Computed values

## Cd2KRbAs2 in P4mm, V(K)× center, 24-atom cell
HSE06 hybrid DFT results
calculated largest Eg near the Fermi energy: 0.842 eV
calculated energy separation between the highest filled and lowest empty states: 0.000 eV

## rhombohedral potassium niobate in R3m, Mg(Nb) center, 14.3% Mg
RS-DDH results
remark: doubtful: the moment doesn't fit the electron count, so bands are partly filled on this k-mesh
calculated largest Eg near the Fermi energy: 3.259 eV
calculated energy separation between the highest filled and lowest empty states: 0.000 eV
net spin magnetisation per cell: 1.5 μB
highest spin magnetic moment among all atomic sites: 0.092 μB

## HgAg2Br2I2 in P2, V(Br)× center, 28-atom cell
DSH results
remark: doubtful
calculated largest Eg near the Fermi energy: 0.910 eV
net spin magnetisation per cell: 1 μB
highest spin magnetic moment among all atomic sites: 0.244 μB

## cesium tetrachloromanganate(II) in C2/m, Sb(Mn) center, 1 in 4
HSE06 hybrid DFT results
calculated largest Eg near the Fermi energy: 1.829 eV
calculated energy separation between the highest filled and lowest empty states: 0.477 eV
net spin magnetisation per cell: 4 μB
highest spin magnetic moment among all atomic sites: 4.528 μB

## Al4Ga4N7P in Cm
HSE06 hybrid DFT results
calculated largest Eg near the Fermi energy: 0.889 eV
calculated energy separation between the highest filled and lowest empty states: 0.889 eV

## SnFeNbLi in F-43m
HSE06 hybrid DFT results
calculated largest Eg near the Fermi energy: 1.197 eV
calculated energy separation between the highest filled and lowest empty states: 1.197 eV

## FeYF6, Co(Fe) center in a sheet, 25% Co
r2SCAN meta-GGA results
calculated largest Eg near the Fermi energy: 1.104 eV
calculated energy separation between the highest filled and lowest empty states: 1.104 eV

## Ni4Ti3HfSi4 in P-43m
WC results
calculated largest Eg near the Fermi energy: 0.762 eV
calculated energy separation between the highest filled and lowest empty states: 0.762 eV

## HgCd7Se8 in P3m1, V(Se)× center (site 1 of 8), 48-atom cell
r2SCAN meta-GGA results
calculated largest Eg near the Fermi energy: 0.914 eV
calculated energy separation between the highest filled and lowest empty states: 0.914 eV

## Mg2SiO4 in Cmc21, Cr substituting for Mg (4-fold site), 1 in 12
RS-DDH results
calculated largest Eg near the Fermi energy: 5.583 eV
calculated energy separation between the highest filled and lowest empty states: 5.583 eV
net spin magnetisation per cell: 4 μB
highest spin magnetic moment among all atomic sites: 3.270 μB
expt.: undoped Mg2SiO4 (forsterite, Pnma): band gap 8.7 eV (300 K, normal-incidence specular reflectance)

## aluminum vanadate in Pnc2, v(O)× center (next to 1 Al and 1 V), 24-atom cell
DD-RSH-CAM results
calculated largest Eg near the Fermi energy: 3.879 eV
calculated energy separation between the highest filled and lowest empty states: 3.879 eV
net spin magnetisation per cell: 2 μB
highest spin magnetic moment among all atomic sites: 1.020 μB

## thortveitite-type indium germanate in C2/m, Bi(Ge) center, 1 in 6
AM05 results
calculated largest Eg near the Fermi energy: 0.960 eV
calculated energy separation between the highest filled and lowest empty states: 0.000 eV
expt.: undoped In2Ge2O7 (C2/m): band gap 4.43 eV